Formula, Space group, Case, Functional, Remark, Result
BO* dissociation to B* and O* on the Si-terminated NbSi₂(101̄2) surface, -, -, RPBE//rev-vdW-DF2, not checked against measurements; the surface itself rearranges, "reaction energy E_rxn, non-interacting separate adsorbates -0.60 eV"
the aqueous cleavage of the Si-N bond of SiH2(NH2)-NHSiH3 (a cluster model of hydrogen-rich nitride or polysilazane) by H3PO4, -, "3 further explicit waters, etchant at 1 mol/L, associative path", LC-ωPBE-D3(BJ)/SMD//B3LYP-D4, "this method missed its lab check; the change with temperature is unreliable; probably overstates the barrier, as another protonated group would leave first; ωB97M-V's Si-N barriers are far below those from measured etch rates", log10(k_Eyring/s⁻¹) per bond at 80 °C with 1 mol/L etchant 7.9; log10(k_Eyring/s⁻¹) per bond at 160 °C with 1 mol/L etchant 8.8
reaction [Sb(OH)₄]⁻ + C₂H₅NO₂ ⇌ [Sb(C₂H₄NO₂)(OH)₃]⁻ + H₂O in aqueous solution, -, "ligand, in any protonation state: glycinate", DLPNO-CCSD(T)/CBS//B3LYP-D4 plus ωB97M-V/SMD solvation with no outer waters, "not checked against measurements, and ωB97M-V/SMD's mean absolute error on binding constants is 8.1 log units", log10(Keq) at T = 25 °C 4.6
"bare, unpassivated (101̄0) AlN", -, "surface N atom (bonded to 3 Al, and to Hf of the adsorbate; 0.2 Å above the adsorbate-free surface's top heavy atom) beside the adsorbed product of the step Hf(NMe2)4 → Hf(NMe2)3* + NMe2*, surface concentration Γ = 1.08 nm⁻²", r2SCAN+rVV10, the product may have lower forms, N-Al bond length (min) 1.91 Å; max. N-Al bond distance 1.98 Å; interatomic distance of the N-Hf bond (substrate to adsorbate) 2.20 Å
gas-phase fragmentation of ZrCl₃⁺ to Cl⁺ and neutral ZrCl₂, -, -, ωB97M-V//ωB97X-D3(BJ), not checked against measurements, ΔE of dissociation at 0 K 10.37 eV
gaseous IF2⁺, -, cation of: iodine difluoride, ωB97M-V//ωB97X-D3(BJ), -, ground-state spin multiplicity (2S + 1) 1
amorphous In-Ga-Zn-O (In:Ga:Zn = 1:3:6), -, "Zn atom (bonded to 3 O and 1 H; to 4 O without the defect; 1.74 Å from the defect) at an O vacancy holding one H (charge +1; as H on metal; the missing O was bonded to 1 Ga and 2 Zn; nearest metals Ga at 1.8 Å, Zn at 1.9 Å, Zn at 2.3 Å, Zn at 2.6 Å and Ga at 3.3 Å)", r2SCAN, "not checked against measurements; a learned potential made the glass; without the cell's charged background, about 0.2 eV higher per unit of positive charge; with the core hole its sign may differ", initial-state Zn 1s core-level shift (CLS) from the mean Zn binding energy in the defect-free film 1.29 eV; initial-state chemical shift of the Zn 1s XPS binding energy from the same atom's defect-free value 0.91 eV
GaF3(01-12) with one added GaF3 unit, -, "reaction Ga* + 3 F* + 2 Al(CH3)3(g) → GaF(CH3)2(g) + 2 AlF(CH3)2(g) at the added Ga atom (originally bonded to 6 F), 2.01 nm² cell", HSE06-D3(BJ)//r2SCAN+rVV10, r2SCAN+rVV10 missed its lab check on which materials etch, ΔE_rxn per atom removed (overall reaction) -0.18 eV
CH₃C(CH₂)CH₂* → CH₃C(CH)CH₂* + H* on Mo(321), -, -, RPBE//rev-vdW-DF2, not checked against measurements, "reaction energy E_rxn, non-interacting separate adsorbates -0.21 eV"
molybdenum phosphide MoP, "P6̄m2, #187", "suspended 0.95 nm diameter [21̄1̄0]-oriented nanowire, modeled as a periodic Mo₈P₈ cell of 16 atoms", r2SCAN, "magnetic here, unlike the bulk, perhaps spuriously", "largest atomic moment, m_max 0.98 Bohr magnetons; lowest site magnetic moment (largest moment taken as positive) -0.21 Bohr magnetons; summed site magnetic moments Σm_i per 16-atom cell 1.26 Bohr magnetons"
amorphous WO₃ with 4.1 × 10¹⁴ OH/cm² (model of W native oxide), -, "reaction O-H* + RuCpEt(CO)2 → O-Ru(C5H5)(CO)2* + C2H6 (RuCpEt(CO)2 = dicarbonyl(cyclopentadienyl)(ethyl)ruthenium), 1.46 nm² of surface per supercell", r2SCAN+rVV10, this method missed its lab check on barriers; a lower path may exist; one patch of a glass that a learned potential made, activation barrier relative to the adsorbed state 0.77 eV; transition-state energy referenced to the reactants at infinite separation -0.05 eV
amorphous In-Ga-Zn-O (In:Ga:Zn = 4:2:3), -, "Zn atom (bonded to 4 O; 2.67 Å from the defect) at an O vacancy (charge 0; the missing O was bonded to 2 In and 1 Ga; nearest metals Ga at 1.4 Å, In at 1.8 Å, In at 2.3 Å, Zn at 2.7 Å and Zn at 3.4 Å)", r2SCAN, such values missed their lab check; a learned potential made the glass, ⁶⁷Zn C_Q 18.0 MHz; quadrupolar asymmetry parameter ηQ 0.67
"amorphous MoO₃ with an OH density of 4.1 nm⁻², as a model of native Mo oxide", -, "reaction OH* + Hacac → acac* + H2O (Hacac = acetylacetone (enol)), 1.46 nm² supercell, gas pressure 10 Pa", transition-state theory on optB88-vdW//r2SCAN+rVV10, r2SCAN+rVV10 missed its lab check on sticking probabilities; a structure isn't fully relaxed; an upper limit; one patch of a glass that a learned potential made, "log10 of the site-normalised net rate (s⁻¹) at 150 °C, parallel reactions not considered 4.4; log10 of the site-normalised net rate (s⁻¹) at 250 °C, parallel reactions not considered 4.2; log10 of the site-normalised net rate (s⁻¹) at 350 °C, parallel reactions not considered 3.7; log10 of the site-normalised net rate (s⁻¹) at 450 °C, parallel reactions not considered 3.1"
ZrCl₄ on clean Cu(100), -, "undissociated, 0.99 molecules/nm²", r2SCAN+rVV10, -, "deformation energy of the substrate 0.34 eV; E(adsorbate in adsorbed geometry) − E(relaxed free adsorbate) 2.53 eV; E_int between the deformed adsorbate and surface -4.78 eV; E_ads,nl (nonlocal dispersion part of the adsorption energy) -0.69 eV; ΔZPE_ads 0.01 eV; top harmonic vibrational wavenumber of the adsorbate 298 cm^-1"
gas-phase dissociative ionization e⁻ + W(CO)4(NCMe) → W(CO)4⁺ + MeCN + 2 e⁻, -, NCMe: acetonitrile, r2SCAN-D4//ωB97X-D3(BJ), not checked against measurements, thermodynamic threshold energy at 0 K 10.07 eV
amorphous In-Ga-Zn oxide (In:Ga:Zn = 1:3:2), -, "Ga atom (bonded to 5 O at 1.86 to 2.02 Å), defect-free, quenched sample 3", r2SCAN, such values missed their lab check; a learned potential made the glass, ⁷¹Ga C_Q 23.3 MHz; quadrupolar asymmetry parameter ηQ 0.88